[r²SCAN+rVV10] a-SiO2 with 4.1 surface OH sites per nm², band of the Si-O stretch of OH bonded to Si (mixed with the motion of the slab's own bonds; the lower in wavenumber of 2 such; one mode per cell) at the reacting site before the step O-H* + SiPh(OMe)3 → O-SiPh(OMe)2* + MeOH, slab model with a cell area of 1.5 nm² (remark: one small patch, and a learned potential made the glass; less sure, as it couples to atoms that were held): portion of the band attributable to the stated motion = 76 %